DFT results

SiCl3CH3 adsorbed on W(110) / r2SCAN+rVV10//rev-vdW-DF2 (remark: the same calculation in rev-vdW-DF2 missed its lab check on binding energies) / harmonic ΔG_ads at 200 °C, 10 Pa 0.44 eV / harmonic ΔG_ads at 300 °C, 10 Pa 0.68 eV / harmonic ΔG_ads at 400 °C, 10 Pa 0.92 eV
zinc-blende InAs (space group F-43m), interstitial Cl / r2SCAN+rVV10 / shortest Cl–As separation, defect charge +1 2.47 Å
WO3 (space group P21/c), Zn_i, atoms exchanged with reservoirs of the pure elements / rev-vdW-DF2 with HSE06 band edges (remark: a lower state may be missing; not checked against measurements) / E_form (EF at midgap) -2.88 eV / most stable charge state with the Fermi level at midgap 2 e
the gas-phase reaction SiBr(NMe2)3 → Si(NMe2)3 + Br / ωB97M-V//PBE0-D3(BJ) / bond dissociation enthalpy (BDE) at 298 K 426.4 kJ/mol / ΔG (298 K, 1 bar) 385 kJ/mol / ΔG (500 K, 1 bar) 357 kJ/mol / ΔG (700 K, 1 bar) 328 kJ/mol
gaseous MnOF⁺, quartet, cation of: fluorooxomanganese / ωB97X-D3(BJ) / Hirshfeld charge q(Mn) 1.11 e / Hirshfeld charge q(O) 0.02 e / Hirshfeld charge q(F) -0.13 e / Hirshfeld spin population ρ_spin(Mn) 3.72 / Hirshfeld spin population ρ_spin(O) -0.86 / Hirshfeld spin population ρ_spin(F) 0.14
non-crystalline In–Ga–Zn oxide with [In]:[Ga]:[Zn] = 4:2:3, Ga atom (bonded to 5 O; 2.48 Å from the defect) at interstitial H (charge +1; as a hydroxyl; nearest metals Zn at 2.3 Å, In at 2.4 Å, Ga at 2.5 Å, Zn at 2.7 Å and In at 3.0 Å) / LAK on r2SCAN geometries (remark: such values missed their lab check; a learned potential made the glass; includes a lasting rearrangement of the glass) / ⁷¹Ga QCC (C_Q) 14.4 MHz
gaseous Si(NCO)⁻, triplet, anion of: (isocyanato)silicon / ωB97M-V//ωB97X-D3(BJ) (remark: the singlet is spin-contaminated, so the true gap is probably about twice this) / S–T gap E_singlet − E_triplet (without ZPVE) 0.26 eV
gas-phase reaction Ir(thd)(C2H4)2 + H2 → IrH(C2H4)2 + Hthd, thd: 2,2,6,6-tetramethyl-3,5-heptanedionato / ωB97M-V//PBE0-D3(BJ) (remark: not checked against measurements) / heat of reaction at 298 K (ΔH, negative if exothermic) 139.4 kJ/mol / ΔG (298 K, 1 bar) 110 kJ/mol / ΔG (500 K, 1 bar) 88 kJ/mol / ΔG (700 K, 1 bar) 68 kJ/mol
gas-phase dissociative electron attachment e⁻ + ZnCl(OPh) → Zn(OPh) + Cl⁻ / PBE0-D3(BJ)//ωB97X-D3(BJ) (remark: not checked against measurements) / thermochemical threshold at 0 K 0.85 eV
Nb (space group Im-3m), freestanding 2.35 nm (110) film, number of atomic layers N = 10 / PBEsol on rescaled r2SCAN geometries (remark: this method missed its lab check on elements' work functions) / workfunction ϕ 4.60 eV
oxygen vacancy in amorphous In–Ga–Zn–O (In:Ga:Zn = 3:1:1), realization no. 6 of the 168-atom cell / r2SCAN + transition-state theory (remark: a learned potential made the glass; not checked against measurements; the highest saddle's energy is only estimated) / Arrhenius activation energy of the defect diffusivity (q = +2, 100–400 °C) 1.41 eV / log10 of the pre-exponential factor of the diffusion coefficient in cm²/s, q = +2, from 100 to 400 °C -0.7
Ag (space group Fm-3m), isolated [111] wire in vacuum, 0.56 nm in diameter,, temperature 300 K, axial current flow, 10 atoms in the 1D unit cell / r2SCAN (remark: not checked against measurements; partly reconstructed from the ideal cut) / ballistic conductance Gb 3.00 G₀ / ballistic conductance per unit cross-sectional area 0.955 ×10¹⁵ S/m² / (G_bal/A)/(G_bal/A)_bulk 1.10 / σ/σ_bulk in the constant relaxation time approximation with τ = τ_bulk 0.985
MgBr⁻ + Cl dissociation channel of electron attachment to an isolated MgClBr molecule / B2GP-PLYP-D3(BJ)//ωB97X-D3(BJ) (remark: not checked against measurements) / thermochemical threshold at 0 K 3.07 eV
a-Al2O3 with 7.2 surface OH sites per nm², band of the O-H stretch of hydrogen-bonded OH bonded to three Al (one mode per cell), lateral cell size 1.1 nm² / rev-vdW-DF2 (remark: one small patch, and a learned potential made the glass) / mean length of the bonds involved in the stretch 1.068 Å
m-HfO2, Al_Hf-H_i, total magnetic moment 1 μB for q = -1 and 0 μB for q = -2, metastable configuration at q = -2 / DD-r2SCAN (remark: one charge is never the lowest (negative U); depends on the cell's size) / total mass-weighted distortion ΔQ (-1/-2) 2.47 amu^½ Å / maximum ionic displacement between the -1 and -2 charge states 0.13 Å
COOH* → CO* + OH* on Rh(211) / harmonic transition-state theory on rev-vdW-DF2 (remark: this method missed its lab check on barriers) / log10 k_fwd (s⁻¹) at 200 °C 8.6 / log10 k_fwd (s⁻¹) at 300 °C 9.5 / log10 k_fwd (s⁻¹) at 400 °C 10.2 / lg(k_rev/s⁻¹) at 300 °C, site-normalised, unit coverages -0.1
nitrogen substituting for oxygen in amorphous indium zinc oxide with In:Zn = 2:1, mean over 4 sites with 4 In around the replaced O / HSE06 (remark: a learned potential made the glass; not checked against measurements, and a related check on crystals missed; a single hole may be bound too weakly) / defect correlation energy U_eff -0.52 eV
gas-phase dissociative electron attachment e⁻ + Mo(PhEt)2 → Mo(PhEt)⁻ + PhEt, PhEt: ethylbenzene / ωB97M-V//ωB97X-D3(BJ) (remark: not checked against measurements) / thermochemical threshold at 0 K 3.14 eV
amorphous InGaZnO4 of low density (4.75 g/cm³), O atom (bonded to 1 In, 1 Ga and 1 Zn; 1.97 Å from the defect) at interstitial H (charge -1; as a hydroxyl; nearest metals In at 2.6 Å, Zn at 2.7 Å, In at 2.7 Å, Ga at 3.0 Å and Ga at 3.1 Å) / r2SCAN (remark: such values missed their lab check; a learned potential made the glass; metals trap two of the electrons, and in HSE06 such forms are almost never as stable as charge +1) / ¹⁷O quadrupole coupling constant (C_Q) 4.84 MHz / EFG tensor asymmetry 0.59
non-crystalline In–Ga–Zn oxide with [In]:[Ga]:[Zn] = 3:1:2, H atom (neighbours In at 1.77 Å (which has 4 O); nearest O at 2.59 and 2.68 Å) at an O vacancy holding one H (charge -1; as H on metal; the missing O was bonded to 2 In and 1 Ga; nearest metals In at 2.0 Å, In at 2.3 Å, Ga at 2.4 Å, Ga at 3.0 Å and Zn at 3.5 Å) / HSE06 on r2SCAN geometries (remark: such values missed their lab check, which had only other elements; a learned potential made the glass; metals trap two of the electrons, and in HSE06 such forms are almost never as stable as charge +1) / nuclear quadrupole coupling constant C_Q of ²H 0.057 MHz / EFG tensor asymmetry 0.22
rock-salt LaSb (space group Fm-3m), crystal structure from r2SCAN / r2SCAN+SOC + Boltzmann transport with a constant mean free path (remark: the same calculation in r2SCAN missed its lab check; without dispersion, so weakly bound layers or chains may lie too far apart; its Fermi surface is small, so slight doping could change this greatly) / ordinary low-field Hall coefficient RH at 295 K (negative for electrons) -75.3 ×10⁻¹⁰ m³/C
GaN, W_i, ground-state configuration in each charge state / HSE06 (remark: it may have changed its form; not checked against measurements) / (+3/+2) charge transition level above the VBM at -2% biaxial strain in the (001) plane 1.285 eV
the reaction Al(CH3)3* → Al(CH3)2* + CH3* on Al-terminated θ-CuAl2(001) precovered with 5.5 Cl per nm², 1.46 nm² cell / harmonic transition-state theory on rev-vdW-DF2 (remark: this method missed its lab check on clean surfaces' barriers; the surface itself rearranges; the layer rearranges into a higher form than its reference, and a lower one may exist; may be too fast, as any rise to the separated fragments isn't counted) / log10 k_fwd (s⁻¹) at 200 °C 6.0 / log10 k_fwd (s⁻¹) at 300 °C 7.0 / log10 k_fwd (s⁻¹) at 400 °C 7.7 / log10 γ (reaction probability per gas-phase collision with the surface, no blocking by the layer, 300 °C) -4.3
CaRh2P2 (space group I4/mmm), crystal structure from r2SCAN / HSE06 + Boltzmann transport with a constant relaxation time (remark: the same calculation in r2SCAN missed its lab check on Hall coefficients for a constant mean free path; so anisotropic that a polycrystal's value can lie far from the mean) / ordinary RH (B ∥ a, B → 0, 295 K) -3.77 ×10⁻¹⁰ m³/C / ordinary Hall coefficient R0 in the low-field limit (T = 295 K, H ∥ c, negative for electrons) 1.29 ×10⁻¹⁰ m³/C / direction-averaged ordinary low-field Hall coefficient RH at 295 K (negative for electrons) -2.08 ×10⁻¹⁰ m³/C